Computed values

We ran r2SCAN with HSE06 band edges on Nb on the Mo site in tetragonal MoMgSr₂O₆ (space group #87) and found that its transition level above valence band (0/-1) is 0.91 eV and its transition level below conduction band (0/-1) is 2.64 eV.

When Li on the Cd site in rhombohedral GaCdSbS (space group #160) is calculated with r2SCAN+rVV10 with HSE06 band edges, the transition level above valence band (0/-1) is 0.03 eV and the transition level below conduction band (0/-1) is 0.88 eV.